Calculated properties

transition-state theory on r²SCAN+rVV10 run on amorphous SiO2 film surface with an areal OH density of 4.1/nm², tricarbonyl(trimethylenemethane)ruthenium adsorbed on a full inhibitor layer of (tert-butyl)(dimethylamino)dimethylsilane (bound by SiMe2(tBu)(NMe2) + H* → SiC6H15* + C2H7N; 2.1 per nm²), 1.45 nm² cell, gas at 10 Pa (remark: not checked against measurements; one patch of a glass that a learned potential made; the slab has a lower form; with estimated vibrations) finished: log10(equilibrium coverage) of the molecularly adsorbed species at 250 °C, as a fraction of sites and with reactions neglected = -8.2